DFT results

| compound | space group | system | theory | remark | result |
|---|---|---|---|---|---|
| In2SeS | - | sheet | r2SCAN | - | E_vac − E_VBM 6.45 eV |
| Ag | - | (11-20)-cut slab, roughly 7 Å in thickness, outermost Ag sites occupied by Cu | PBE | - | average nearest-neighbor distance 2.580 angstrom; thickness t measured between outermost atomic centres 5.101 angstrom; shortest interatomic distance between a substituted site and the remainder of the film 2.559 angstrom |
| Ga2Al3As4Sb | R3m | - | PBEsol | without LO-TO splitting | maximum zone-center phonon frequency (no LO-TO splitting) 368 cm-1 |
| Ga₂TeSe | P3m1 | 2D sheet, layer number N = 1 | PET-OMat-S+D3(BJ) (machine-learned potential) | - | cleaving energy 0.31 J/m² |
| MgZnO₂ (11-20) | P3m1 | 8.2-Å-thick slab | PBE | - | surface energy γ 1.11 J/m² |
| MgZr₂O₅ (001) | Cmcm | 5.2-Å-thick slab | PW91 | - | theoretical minimum vertical band gap 3.772 eV |
| paratellurite (TeO₂) | - | (001) surface, 11.2-Å-thick slab | HSE06 | - | CBM depth below vacuum 2.61 eV |
| 1T-Nb₂CS₂ | - | 2D sheet, 3L | LDA | - | DOS near EF (about ±0.2 eV) 0.259 states/eV per atom |